{"formula": "YbAlB4", "sg": "Cmmm", "xc": "DFT (r2SCAN)", "bulk modulus B0 [GPa]": 175}
{"formula": "YRh₂B", "sg": "Pnma", "xc": "DFT (r2SCAN)", "calculated density [g/cm3]": 8.76, "formation energy ΔEcp relative to the most competing phases [meV/atom]": 192, "atomisation energy per atom [eV/atom]": 5.92, "D(EF) [per eV per atom]": 0.56}
{"formula": "CeCu₂In", "sg": "Fm-3m", "xc": "DFT-PBE", "net magnetization [μB/atom]": 0.13}
{"formula": "Rb₃LiFeMoO₈", "sg": "P3m1", "xc": "r²SCAN+U", "heat of formation [eV/atom]": -1.78}
{"formula": "TaIrAs", "sg": "Pnma", "xc": "DFT (r2SCAN)", "volume per atom [Å³ per atom]": 15.6}
{"formula": "Pb₂Mn₂O₅", "sg": "Pnma", "xc": "r²SCAN+U", "volume per atom [Å³ per atom]": 13.4}
{"formula": "WCrB", "sg": "P-62m", "xc": "DFT-PBE", "bulk modulus B0 [GPa]": 318}
{"formula": "ZrH₂I₂", "sg": "C2/m", "xc": "optB86b-vdW", "calculated minimum vertical gap of the isolated monolayer minus its band gap [eV]": 0.18, "ionisation energy of a free-standing layer [eV]": 6.22, "vacuum level offset ΔE_vac between the two sides of an isolated layer [eV]": 0.00, "calculated bandgap difference ΔEg (isolated layer minus bulk crystal) [eV]": 0.16, "net magnetic moment per unit area of a freestanding monolayer [μB per nm²]": 0}